Simulation summary

compound, space group, theory, result, observed
γ′-Fe4N, "Pm-3m, cubic", r2SCAN, formation energy from the elements -0.06 eV/atom, "formation enthalpy = -2.6 kcal/mol, or -0.0225 eV/atom (298 K)"
K2LuScS4, R-3m, r2SCAN, m_e* 1.02 m_0, -